Calculated properties

Within harmonic transition-state theory on optB88-vdW//rev-vdW-DF2, the reaction HCl* + O* → OH* + Cl* on Si-terminated C54-TiSi2(111) (remark: the same calculation in rev-vdW-DF2 missed its lab check on barriers; a lower minimum lies just before the saddle) is found to have a log10 of the forward rate constant in s⁻¹ (200 °C, per site at unit coverages) of 12.3, a log10 of the forward rate constant in s⁻¹ (300 °C, per site at unit coverages) of 12.2 and a log10 of the forward rate constant in s⁻¹ (400 °C, per site at unit coverages) of 12.1.